Simulation summary

Pt₂AlIBr₆ [P-1, triclinic] by r²SCAN+D4 → magnetization M 0.00 μB per atom
Tl2Pt3SeS3 [Cm] by r²SCAN+rVV10 → density 10.18 g/cc, energy above the lowest-energy combination of other phases 42 meV per atom, energy of cohesion 4.35 eV/atom
CuHCl₂F [Pnma, orthorhombic] by GGA-PBEsol → largest local moment 0.27 μB, magnetisation μ0M 0.00 T, Fermi-level spin polarization magnitude 0.0 %, E(lowest non-FM order) − E(FM) -5 meV per magnetic atom
Gd₅Pd₂Bi [I4/mcm, tetragonal] by r²SCAN → magnetization M 4.95 μB per atom